Calculated properties

formula; space group; case; theory; result
Pd2CuSn; P4/mmm, #123; neutral Pd_{Sn} center, 32-atom supercell; r2SCAN; "mean outward NN displacement Δr around the defect -0.021 Å; largest host-atom relaxation distance 0.111 Å"
TiTa2Nb2; C2/m, #12; (110)-oriented surface, 4.3 Å slab; PBEsol; work function Φ 4.20 eV